Simulation summary

BEEF-vdW predicts that the neutral point defect In_i in Sr2Pd3InSn4 (P-4m2) (periodic cell with 30 atoms) has a density of states within about 0.4 eV of the Fermi level of 0.372 states/eV per atom. PET-OMat-S (machine-learned potential) predicts that the neutral point defect v_Pd (4-fold site) in CaPd2Zn2 (I4/mmm) (30 atoms per supercell, pure elements as reference) has a formation energy of 1.50 eV. HSE06 hybrid DFT predicts that the neutral point defect v_S (site 1 of 4) in Zn7S4Se3 (Cm) (28 atoms per supercell, pure elements as reference) has a formation energy of 3.95 eV. DFT (PBEsol) predicts that WRuO4(100) (Cmmm) (film 10.2 angstroms in thickness) has a work function of 5.55 eV. HSE06 hybrid DFT predicts that La2NBi(100) (P4/nmm) (film 4.8 angstroms in thickness) (remark: doubtful: it includes the strain energy of another functional's geometry) has a surface energy of 0.71 J/m2. r2SCAN meta-GGA gives the (100) surface of Ba4BiI5 (Immm) (5.2 Å film) an electron affinity of 1.99 eV. HSE06 hybrid DFT gives the neutral point defect H_i in Li2PbSnS2Se2 (C2) (32 atoms per supercell, pure elements as reference) (remark: doubtful: it includes the strain energy of another functional's geometry) a formation energy of 1.64 eV. r2SCAN meta-GGA gives a neutral O interstitial in FeBiO4 (Cmmm) (24-atom cell, from the pure elements) (remark: doubtful: the cells may be in different spin or electronic states, so their differences needn't come from the stated change) a formation energy of 2.09 eV. DFT (PBEsol) gives CuCo2As2O8 (P-1) a lowest optical phonon at the zone centre (negative if imaginary) of 95.74 cm⁻¹. HSE06 hybrid DFT gives a neutral La vacancy (site 1 of 3) in La7Ir3 (P63mc) (40-atom cell) a density of states within about 0.4 eV of the Fermi level of 0.866 states/eV per atom. r2SCAN+SOC predicts that the neutral point defect v_Sb in SrPt5Sb (P-1) (periodic cell with 42 atoms) has a density of states within about 0.4 eV of the Fermi level of 0.662 states/eV per atom. HSE06 hybrid DFT predicts that the (101) surface of WMo4Si3 (I4/mcm) (4.4 Å film) has a work function of 4.53 eV. WC predicts that Zr2TaGe6 (C222) (remark: doubtful: it includes the strain energy of another functional's geometry) has an energy of mixing from ZrGe2 and TaGe2 in the P6222 structure of -11.58 meV/atom. DFT-LDA predicts that the (10-11) surface of Ta2Nb5 (R-3m) (7.9 Å film) has a work function of 4.07 eV. r2SCAN meta-GGA predicts that the neutral point defect v_Sb (site 2 of 3) in GaBPSb (Cm) (24 atoms per supercell, pure elements as reference) has a formation energy of 1.75 eV. DFT (PBEsol) gives Ag2ZnAsS4 (I-4) a formation energy of -0.19 eV/atom. DFT (PBEsol) predicts that the (110) surface of ZrTiO4 (I41md) (4.7 Å film) has an ionization energy of 7.76 eV. AM05 predicts that In3GaTeSeS2 (Pm) has a formation energy of -0.43 eV/atom. DFT (PBEsol) predicts that the point defect Pb_Ge in Hf3Ti2Ge3 (P6_3/mcm) (1 of 12 replaced) has a density of states within about 0.4 eV of the Fermi level of 0.579 states/eV per atom. DFT (PBEsol) gives vanadium at the chromium position in W3Cr (Fm-3m) (1 of 8 replaced) (remark: doubtful) a substitution energy of -0.71 eV. HISS gives Sr2Sc2O5(110) (C2/m) (film 7.7 angstroms in thickness) an electron affinity of 0.75 eV. r2SCAN+rVV10 gives Ti substituting for Nb (site 2 of 4) in TaNb7As3P5 (C2) (1 in 14) a calculated gap between filled and empty levels of 0.000 eV. PBEsol+DMFT predicts that RbMnO2 (P-1) (remark: not the ground state) has a largest lasting moment of a d shell in the paramagnet of 3.884 μB and a largest instantaneous moment of a d shell of 3.969 μB. r2SCAN+SOC predicts that CaLaZn (I4mm) has a density of states within about 0.2 eV of the Fermi level of 0.851 states/eV per atom and a mean Fermi velocity of 2.861 10⁵ m/s.